## monoclinic HfO2 (P21/c), Pd on Hf's site, net spin 1 μB at charge -1 and 0 μB at charge -2, in a metastable form at charge -1
HISS results
remark: a lower electronic state was found; the carrier changes its orbital on the way; the host also self-traps holes; such barriers missed their lab check, and real ones can be far lower
Marcus barrier for valence-band hole capture by the -2 charge state: 0.17 eV

## α-quartz SiO2, P_O, total magnetization (μB): 0 for q = +3, 1 for q = +2
DFT-HSE06 results
remark: it has rearranged away from the named sites; one charge is never the lowest (negative U); a lower electronic state was found; an unsure charge correction; one vibration describes it poorly; such barriers missed their lab check, and real ones can be far lower
Marcus-theory energy barrier to electron capture, initial charge +3: 1.94 eV
classical h⁺ capture barrier (CCD curve crossing, q_initial = +2): 0.22 eV
Marcus barrier for valence-band hole capture by the +2 charge state: 0.12 eV